Computed values

According to GGA-PBE, HfZrGe2O8 (Pm) has a crystallographic density Dx of 6.280 g/cm3, an average nearest-neighbor distance of 1.852 Å, a lattice constant a of 5.625 Å, a b of 3.722 Å, a c-axis length of 7.025 Å and a lattice parameter β (conventional cell) of 102.5 °.
At the PBE+D3(BJ) level, Hf3TiS8 (P-3m1) shows a crystallographic density Dx of 5.625 g/cm3, an average nearest-neighbor distance of 2.480 Å, a lattice constant a of 7.089 Å, a c-axis length of 5.695 Å, a Hf–neighbour distance averaged over the 6 closest atoms of 2.526 Å and a Ti–neighbour distance averaged over the 6 closest atoms of 2.448 Å.
At the GGA-PBEsol level, HgTe (F-43m) shows a crystallographic density Dx of 7.892 g/cm3, an average nearest-neighbor distance of 2.820 Å and a Hg–neighbour distance averaged over the 4 closest atoms of 2.820 Å. Measurements on it find a density of 8.08 g/cm³ (single crystal, 298 K).
According to LDA, MnZn3S4 (Pm-3m) has a crystallographic density Dx of 5.174 g/cm3, an average nearest-neighbor distance of 2.478 Å, a lattice constant a of 4.956 Å, a Mn–neighbour distance averaged over the 6 closest atoms of 2.478 Å and a Zn–neighbour distance averaged over the 6 closest atoms of 2.478 Å.
According to r2SCAN+D3(BJ), Bi2S3 (C2/m) has a crystallographic density Dx of 6.615 g/cm3, an average nearest-neighbor distance of 2.605 Å, a lattice constant a of 14.56 Å, a b of 3.901 Å, a c-axis length of 9.109 Å and a lattice parameter β (conventional cell) of 93.83 °. Measurements on Bi2S3 (bismuthinite, Pnma) find a density of 6.78 g/cm³ (natural mineral).
At the rVV10 level, WMoTe2S2 (P3m1) shows a crystallographic density Dx of 7.510 g/cm3, an average nearest-neighbor distance of 2.560 Å, a lattice constant a of 3.400 Å, a c-axis length of 13.23 Å, a Te–neighbour distance averaged over the 3 closest atoms of 2.756 Å and a S–neighbour distance averaged over the 3 closest atoms of 2.462 Å.
According to GGA-PBE, Sc2In4AlGaN8 (Amm2) (remark: doubtful: the cells may differ in a second way, such as a distortion that only some of them made, so their differences needn't come from the stated change) has a crystallographic density Dx of 6.588 g/cm3, an average nearest-neighbor distance of 2.189 Å, a lattice constant a of 4.556 Å, a b of 6.477 Å, a c-axis length of 12.95 Å and a Ga–neighbour distance averaged over the 6 closest atoms of 2.334 Å.
According to GGA-PBEsol, K4Mg4Sb3As (I4mm) has a crystallographic density Dx of 3.182 g/cm3, an average nearest-neighbor distance of 3.048 Å, a lattice constant a of 6.678 Å, a c-axis length of 16.24 Å, an As–neighbour distance averaged over the 4 closest atoms of 2.734 Å and a Sb–neighbour distance averaged over the 4 closest atoms of 2.909 Å.
At the PBE+D3(BJ) level, Nb2Br5Cl3 (Cm) shows a crystallographic density Dx of 4.205 g/cm3, an average nearest-neighbor distance of 2.484 Å, a lattice constant a of 12.15 Å, a b of 6.955 Å, a c-axis length of 8.618 Å and a lattice parameter β (conventional cell) of 131.4 °.
At the GGA-PBE level, AlIn3Sb4 (P-43m) shows a crystallographic density Dx of 5.117 g/cm3, an average nearest-neighbor distance of 2.777 Å, a lattice constant a of 6.531 Å, an In–neighbour distance averaged over the 4 closest atoms of 2.864 Å and an Al–neighbour distance averaged over the 4 closest atoms of 2.725 Å.
According to GGA-PBE, In3AlGa2Zn3O12 (Cm) has a crystallographic density Dx of 5.930 g/cm3, an average nearest-neighbor distance of 1.987 Å, a lattice constant a of 5.783 Å, a b of 10.02 Å, a c-axis length of 8.904 Å and a lattice parameter β (conventional cell) of 102.5 °.
At the GGA-PBEsol level, Pd3IrCo12 (P-6m2) shows a crystallographic density Dx of 10.88 g/cm3, an average nearest-neighbor distance of 2.455 Å, a lattice constant a of 5.143 Å, a c-axis length of 8.121 Å, an Ir–neighbour distance averaged over the 12 closest atoms of 2.583 Å and a Pd–neighbour distance averaged over the 12 closest atoms of 2.592 Å.
At the GGA-PBE level, Ge3Sn2Si3 (Cm) shows a crystallographic density Dx of 4.189 g/cm3, an average nearest-neighbor distance of 2.477 Å, a lattice constant a of 10.44 Å, a b of 4.132 Å, a c-axis length of 9.914 Å and a lattice parameter β (conventional cell) of 90.08 °.
According to GGA-PBE, Ba4BiP (Cmcm) has a crystallographic density Dx of 5.304 g/cm3, an average nearest-neighbor distance of 3.418 Å, a lattice constant a of 7.287 Å, a b of 18.36 Å, a c-axis length of 7.386 Å and a P–neighbour distance averaged over the 9 closest atoms of 3.614 Å.
At the GGA-PBEsol level, Si3Ge (Cc) shows a crystallographic density Dx of 3.481 g/cm3, an average nearest-neighbor distance of 2.363 Å, a lattice constant a of 9.446 Å, a b of 6.690 Å, a c-axis length of 6.687 Å and a lattice parameter β (conventional cell) of 134.9 °.
According to GGA-PBEsol, NaLi3H8N4 (C2) has a crystallographic density Dx of 1.268 g/cm3, an average nearest-neighbor distance of 1.310 Å, a lattice constant a of 7.320 Å, a b of 10.43 Å, a c-axis length of 4.888 Å and a lattice parameter β (conventional cell) of 130.8 °.
According to GGA-PBE, Cs6O2ICl (P-6m2) has a crystallographic density Dx of 3.965 g/cm3, an average nearest-neighbor distance of 3.089 Å, a lattice constant a of 8.107 Å, a c-axis length of 7.296 Å, an I–neighbour distance averaged over the 12 closest atoms of 4.239 Å and a Cl–neighbour distance averaged over the 12 closest atoms of 4.237 Å.
According to GGA-PBEsol, Sc3Al2InN6 (Cm) has a crystallographic density Dx of 5.107 g/cm3, an average nearest-neighbor distance of 2.130 Å, a lattice constant a of 13.52 Å, a b of 3.092 Å, a c-axis length of 6.206 Å and a lattice parameter β (conventional cell) of 103.6 °.
According to GGA-PBEsol, MgInGaSnN4 (Pm) has a crystallographic density Dx of 5.847 g/cm3, an average nearest-neighbor distance of 2.020 Å, a lattice constant a of 5.465 Å, a b of 3.364 Å, a c-axis length of 5.925 Å and a lattice parameter β (conventional cell) of 90.17 °.
At the GGA-PBEsol level, Ni3RhCu2Al2 (Fmm2) shows a crystallographic density Dx of 8.086 g/cm3, an average nearest-neighbor distance of 2.508 Å, a lattice constant a of 5.248 Å, a b of 7.103 Å, a c-axis length of 10.14 Å and a Ni–neighbour distance averaged over the 12 closest atoms of 2.553 Å.
According to GGA-PBEsol, Y3ScGaInN6 (Cm) has a crystallographic density Dx of 6.258 g/cm3, an average nearest-neighbor distance of 2.232 Å, a lattice constant a of 14.77 Å, a b of 3.289 Å, a c-axis length of 6.468 Å and a lattice parameter β (conventional cell) of 101.5 °.
According to GGA-PBEsol, In3GaSb4 (Pm) has a crystallographic density Dx of 5.665 g/cm3, an average nearest-neighbor distance of 2.737 Å, a lattice constant a of 7.452 Å, a b of 4.519 Å, a c-axis length of 7.844 Å and a lattice parameter β (conventional cell) of 90.01 °.
At the GGA-PBEsol level, ScInGeSiO7 (P1) shows a crystallographic density Dx of 4.593 g/cm3, an average nearest-neighbor distance of 1.759 Å, a lattice constant a of 4.832 Å, a b of 5.444 Å, a c-axis length of 5.448 Å and an In–neighbour distance averaged over the 6 closest atoms of 2.185 Å.
At the GGA-PBEsol level, In4BiP3 (I4mm) shows a crystallographic density Dx of 6.584 g/cm3, an average nearest-neighbor distance of 2.730 Å, a lattice constant a of 6.432 Å, a c-axis length of 9.280 Å, a Bi–neighbour distance averaged over the 4 closest atoms of 2.987 Å and a P–neighbour distance averaged over the 4 closest atoms of 2.701 Å.
According to r2SCAN+D3(BJ), W3MoSeS5Te2 (Pm) has a crystallographic density Dx of 7.775 g/cm3, an average nearest-neighbor distance of 2.461 Å, a lattice constant a of 5.641 Å, a b of 3.276 Å, a c-axis length of 13.21 Å and a lattice parameter β (conventional cell) of 92.23 °.
At the GGA-PBEsol level, Nb2O5 (P2/m) shows a crystallographic density Dx of 4.590 g/cm3, an average nearest-neighbor distance of 1.929 Å and a Nb–neighbour distance averaged over the 6 closest atoms of 1.988 Å. Measurements on Nb2O5 (P2/m) find a density of 4.55 g/cm³ (H-Nb2O5).
According to GGA-PBE, CdMg4O5 (Cm) has a crystallographic density Dx of 3.683 g/cm3, an average nearest-neighbor distance of 2.013 Å, a lattice constant a of 11.07 Å, a b of 3.322 Å, a c-axis length of 8.182 Å and a lattice parameter β (conventional cell) of 119.7 °.
According to GGA-PBE, Na2TaNbO6 (R3) has a crystallographic density Dx of 5.625 g/cm3, an average nearest-neighbor distance of 2.028 Å, a lattice constant a of 5.548 Å, a c-axis length of 13.82 Å and a Na–neighbour distance averaged over the 6 closest atoms of 2.528 Å.
According to GGA-PBE, MgZn3 (P63/mmc) has a crystallographic density Dx of 5.617 g/cm3, an average nearest-neighbor distance of 2.800 Å, a lattice constant a of 5.747 Å, a c-axis length of 4.556 Å, a Mg–neighbour distance averaged over the 12 closest atoms of 2.862 Å and a Zn–neighbour distance averaged over the 12 closest atoms of 2.841 Å.
At the GGA-PBEsol level, Mo3WGe4Si4 (I4mm) shows a crystallographic density Dx of 8.606 g/cm3, an average nearest-neighbor distance of 2.615 Å, a lattice constant a of 4.593 Å, a c-axis length of 16.00 Å, a W–neighbour distance averaged over the 10 closest atoms of 2.654 Å and a Mo–neighbour distance averaged over the 10 closest atoms of 2.652 Å.
At the GGA-PBEsol level, BaSrZnTeO6 (F-43m) shows a crystallographic density Dx of 6.602 g/cm3, an average nearest-neighbor distance of 2.127 Å, a lattice constant a of 8.026 Å, a Ba–neighbour distance averaged over the 12 closest atoms of 2.839 Å and a Sr–neighbour distance averaged over the 12 closest atoms of 2.839 Å.
At the GGA-PBE level, Na2In3SnPb2 (Pmmm) shows a crystallographic density Dx of 6.889 g/cm3, an average nearest-neighbor distance of 3.350 Å, a lattice constant a of 4.829 Å, a b of 4.890 Å, a c-axis length of 9.428 Å and a Pb–neighbour distance averaged over the 12 closest atoms of 3.435 Å.